{"compound": "fcc Ni", "system": "vacancy-mediated Ga diffusion on the Ni sublattice, path: the lowest for long-range travel", "method": "RPBE", "remark": "this method missed its lab check", "Em(ΔV/V0 = -1.5%, hydrostatic strain) [eV]": 1.171, "Em(ΔV/V0 = +1.5%, hydrostatic strain) [eV]": 1.107, "activation energy for migration in the most favorable orientation, (111) biaxial strain of -2% [eV]": 1.181, "activation energy for migration in the most favorable orientation, (111) biaxial strain of +2% [eV]": 1.065, "diffusion barrier for the most favourable orientation under uniaxial [100] loading, strain -1% [eV]": 1.105, "diffusion barrier for the most favourable orientation under uniaxial [100] loading, strain +1% [eV]": 1.069}
{"compound": "gaseous Y(allyl)3⁺", "system": "doublet, cation of: tris(allyl)yttrium", "method": "ωB97X-D3(BJ)", "zero point energy (ZPE) [eV]": 5.629}
{"compound": "SiH₃SiHSiH₃ adsorbed on Ru/Si-terminated CsCl-type RuSi(110) precovered with 7.2 Cl per nm²", "system": "0.97 nm² cell", "method": "RPBE//rev-vdW-DF2", "remark": "the same calculation in rev-vdW-DF2 missed its lab check on clean surfaces; the surface itself rearranges; the layer rearranges into a higher form than its reference, and a lower one may exist; an adsorbate has partly split; an adsorbed state may be short-lived; a bond is so stretched that an adsorbate may be little more than its pieces; the clean surface was searched harder than the layer", "change in adsorption energy relative to the clean surface (positive = weaker binding) [eV]": 1.62}
{"compound": "otherwise adsorbate-free InAs(110) surface", "system": "reaction C2H5* + H* → C2H6(g) (recombinative desorption) at two bonded surface atoms (In-C2H5 and As-H), 1.57 nm² cell", "method": "rev-vdW-DF2//r2SCAN+rVV10", "remark": "not checked against measurements", "energy change of reaction, final state = separated products [eV]": -0.53, "reaction energy with products still adsorbed [eV]": -0.76, "ΔE_des of the gaseous product [eV]": 0.23}
{"compound": "elementary step Ru(CH₃CH(CH₂)CH₃)F₄* + H* → RuF₄* + CH₃CH(CH₃)CH₃* over RuAl(110) with mixed Al/Ru termination", "method": "harmonic transition-state theory on optB88-vdW//rev-vdW-DF2", "remark": "the same calculation in rev-vdW-DF2 missed its lab check on barriers; a much lower path may exist", "200 °C forward rate constant per site at unit coverages, log10(k/s⁻¹)": -1.4, "300 °C forward rate constant per site at unit coverages, log10(k/s⁻¹)": 1.1, "400 °C forward rate constant per site at unit coverages, log10(k/s⁻¹)": 2.8, "log10 kb (s⁻¹ per site, unit coverages) at 300 °C": -2.9}
{"compound": "initially unpassivated silver (111) surface with sulfur adsorbed to an areal density of 10.4 atoms/nm²", "system": "reaction 1/2 S2(g) → S(surface), 0.86 nm² cell", "method": "RPBE//r2SCAN+rVV10", "remark": "r2SCAN+rVV10 missed its lab check; a rebuilt layer, which a real surface needn't reach", "cumulative average reaction energy up to this coverage, starting from zero [eV]": -0.69, "average reaction energy from 7.0 per nm² to this coverage [eV]": -0.57}
{"compound": "GaN(10-10) surface with one terminal Ga-F bond per top-layer Ga and one terminal N-H bond per top-layer N", "system": "etch step *GaF + *NH + HCl(g) → *GaF-Cl + *NH-H (HCl splitting its H-Cl bond over GaF and NH), 0.99 nm² cell", "method": "r2SCAN+rVV10", "zero-point vibrational energy (ZPVE) correction to the barrier height from the adsorbed state [eV]": -0.06, "ZPE correction to ETS (referenced to the separated reactants) [eV]": -0.02, "zero-point contribution to the adsorption energy of the reactant [eV]": 0.04, "ΔE_ZPE for forming the product from the separated reactants [eV]": 0.15}
{"compound": "the reaction Cu(acac)2* → Cu(acac)* + acac* on Al-terminated θ-CuAl2(001) precovered with 1.1 acac per nm²", "system": "1.83 nm² cell, acac: acetylacetonate", "method": "harmonic transition-state theory on rev-vdW-DF2", "remark": "this method missed its lab check on clean surfaces' barriers; it may split as it lands; the saddle has no imaginary mode on a rigid slab; may be too fast, as any rise to the separated fragments isn't counted", "log10(kf/s⁻¹) at 200 °C": 11.7, "log10(kf/s⁻¹) at 300 °C": 11.8, "log10(kf/s⁻¹) at 400 °C": 11.9}
{"compound": "SiH₂I adsorbed on Si-terminated MnP-type RhSi(011) (axes b < a < c) precovered with 20.2 Rh per nm²", "system": "1.58 nm² cell", "method": "r2SCAN+rVV10//rev-vdW-DF2", "remark": "the same calculation in rev-vdW-DF2 missed its lab check on clean surfaces; an adsorbed state may be short-lived", "formation energy taking SiH₄(g), HI(g) and H₂(g) as reference states [eV]": -4.31, "change in adsorption energy relative to the clean surface (positive = weaker binding) [eV]": -1.83}
{"compound": "gas-phase reaction of Co(CO)₃ with CH₃OH giving the oxidative-addition product CoH(CH₃O)(CO)₃", "method": "CCSD(T)//ωB97X-D3(BJ)", "remark": "the same calculation in ωB97M-V missed its lab check on transition metals' reaction enthalpies; a large T1 diagnostic; the path may end in a higher isomer of the product", "molar reaction enthalpy ΔrH at T = 298 K [kJ mol⁻¹]": 6.9}
{"compound": "YF₃(010) facet", "system": "top Y atom (originally bonded to 8 F) carrying 3 I (the surface has 3 F fewer), 1.66 nm² cell", "method": "r2SCAN+rVV10", "Bader charge on Y [e]": 2.32, "total net charge on the ligands (Bader) [e]": -2.00, "displacement of the Y atom away from the surface [angstrom]": 0.03, "smallest bond length linking the yttrium atom to the surface [angstrom]": 2.25, "remaining back-bond count of the Y atom to the surface": 6}
{"compound": "Mo", "space_group": "Im-3m", "system": "randomly placed Zr atoms on Mo sites, 6.0 per 100 lattice sites", "method": "PBEsol", "typical dNN(Zr–Zr) [angstrom]": 3.26, "typical interatomic distance from zirconium to the closest molybdenum atom [angstrom]": 2.73, "typical dNN(Mo–Mo) [angstrom]": 2.67}
{"compound": "AlN(10-10) surface with one terminal Al-F bond per top-layer Al and one terminal N-H bond per top-layer N", "system": "etch step *Al + *NH2 + HCl(g) → *Al-Cl + NH3(g) (HCl turning NH2 into NH3; once the site has reacted with 1 HCl), 0.93 nm² cell", "method": "RPBE//r2SCAN+rVV10", "remark": "not checked against measurements; includes the relief of any strain from the step before", "reaction energy ΔEr (free reactants → free products) [eV]": -0.65, "final-state energy relative to the separated reactants (products still adsorbed) [eV]": 0.10}
{"compound": "one In adatom at the A step of Ru(0001), the step with a square microfacet", "method": "transition-state theory on RPBE with PBEsol's prefactor", "remark": "the same calculation in r2SCAN+rVV10 missed its lab check on barriers; only a scale, as the barrier is under 3 kT", "k_hop,down per path (T = 250 °C) [s⁻¹]": 9e+10, "k_hop,down per path (T = 400 °C) [s⁻¹]": 1.5e+11}
{"compound": "Al₀.₂₅Ga₀.₇₅N capped with Si₃N₄ on its polar surfaces", "system": "N atom (bonded to 1 N at 1.53 Å and 2 Si at 1.81 to 1.86 Å; 0.0 Å from the defect's centre; 3.4 Å into the amorphous Si3N4 from the interface at the N face (000-1) of Al0.25Ga0.75N) at an N dangling bond (backed by two Si) (charge +1; 3.4 Å into the amorphous Si3N4 from the interface at the N face (000-1) of Al0.25Ga0.75N) in a stack", "method": "r2SCAN ΔSCF on HSE06 geometries", "remark": "atoms' shifts narrowly missed their lab check; one small model of the interface; the defect has rebonded away from its first site; includes this model's interface dipole", "EB(N 1s) − ⟨EB⟩(N 1s inside defect-free Al₀.₂₅Ga₀.₇₅N) [eV]": 1.93}
{"compound": "H-covered Si₀.₅Ge₀.₅(100) surface (2×1, 1 H on each dimer atom)", "system": "etch step (*Ge)(*GeH)(*Si)Si(OH) + H2O(g) + H2O(g) → (*Ge)(*Si)Si(OH)2 + *GeH2 + H2O(g) (H2O breaking the Si-Ge dimer bond, with a second H2O as the proton's relay), at the Si that starts bonded to O at 1.66, Si at 2.36, Ge at 2.40 and Ge at 2.46 Å, whose 2.46 Å bond breaks, 1.22 nm² cell", "method": "r2SCAN+rVV10", "remark": "this method missed its lab check on barriers; one random arrangement of the alloy; the saddle may be that of another motion", "barrier height ΔE‡ above the adsorbed pre-reaction complex [eV]": 0.95, "TS energy relative to isolated reactants [eV]": 0.02, "E(TS) − E(adsorbed products) [eV]": 1.31}
{"compound": "α-quartz SiO₂(0001) (bare, siloxane-bridged surface, no silanols)", "system": "etch step (*O)SiF3 + HF(g) → *OH + SiF4(g) (HF breaking the last Si-O back bond; once the site has reacted with 3 HF), 1.44 nm² cell", "method": "rev-vdW-DF2//r2SCAN+rVV10", "remark": "r2SCAN+rVV10 missed its lab check on barriers", "barrier height ΔE‡ above the adsorbed pre-reaction complex [eV]": 0.88, "TS energy relative to isolated reactants [eV]": 0.66, "E(TS) − E(adsorbed products) [eV]": 1.14, "effective barrier (largest energy rise from an earlier to a later state along the pathway, including desorption) [eV]": 0.88}
{"compound": "Cu₂Al₃", "space_group": "P-3m1", "system": "substrate-free layer, 1.14 nm thick, parallel to the (10-10) plane, 10 atomic layers, both faces Al-terminated, 300 K, current along [0001]", "method": "PBEsol on rescaled r2SCAN geometries", "remark": "not checked against measurements", "width-normalised Sharvin conductance GSh/W [G₀/nm]": 5.06, "conductance per unit cross-section in the ballistic limit [×10¹⁵ S/m²]": 0.345, "specific ballistic conductance (G/A) divided by its bulk value": 0.603, "relative conductivity σ/σ_bulk (constant-τ approximation, same τ for both)": 0.339}
{"compound": "HfB₂", "space_group": "P6/mmm", "system": "interstitial Nb diffusion", "method": "r2SCAN", "remark": "not checked against measurements; may not be converged with the cell's size", "dissolution energy of Nb at the rate-limiting saddle point (reference: bulk niobium) [eV]": 16.25}
{"compound": "adsorbed NH₂NH on Rh(111) bearing 1.3 preadsorbed 1,1,1,5,5,5-hexafluoroacetylacetonate (hfac) groups per nm²", "system": "1.57 nm² cell, hfac: hexafluoroacetylacetonate", "method": "optB88-vdW//rev-vdW-DF2", "remark": "the same calculation in rev-vdW-DF2 missed its lab check on clean surfaces; the clean surface's cell may differ in width", "change in adsorption energy relative to the clean surface (positive = weaker binding) [eV]": -0.36}
{"compound": "Ir(hfac)(CO)2 adsorbed on Ir(111) precovered with 5.6 CO per nm²", "system": "1.61 nm² cell, hfac: hexafluoroacetylacetonate", "method": "r2SCAN+rVV10//rev-vdW-DF2", "remark": "the same calculation in rev-vdW-DF2 missed its lab check on clean surfaces", "surface binding energy of the adsorbate, Eb (negative if bound) [eV]": -2.41, "change in adsorption energy relative to the clean surface (positive = weaker binding) [eV]": 1.21}
{"compound": "zinc blende Al0.67Sc0.33N with Ti on 8.33% of the cation sites and C on 8.33% of the anion sites", "system": "stress-free, one quasi-random Al28Sc16Ti4C4N44 cell", "method": "HSE06 on r2SCAN+rVV10 geometries", "remark": "not checked against measurements", "relative energy with respect to the wurtzite phase [meV per formula unit]": 131.6}
{"compound": "amorphous In-Ga-Zn-O (In:Ga:Zn = 5:1:3)", "system": "O atom (bonded to 2 In and 2 Zn at 2.02 to 2.26 Å), defect-free, quenched sample 6", "method": "LAK on r2SCAN geometries", "remark": "such values missed their lab check; a learned potential made the glass", "C_Q(¹⁷O) [MHz]": 3.75}
{"compound": "gas-phase reaction WCl5(NH3) → WCl5 + NH3", "method": "a collision-limit estimate on PBE0-D3(BJ)", "remark": "not checked against measurements; spin-orbit coupling is treated only roughly", "upper bound on log10(k∞/s⁻¹) at 200 °C": 5.0, "upper bound on log10(k∞/s⁻¹) at 300 °C": 7.1, "upper bound on log10(k∞/s⁻¹) at 400 °C": 8.6}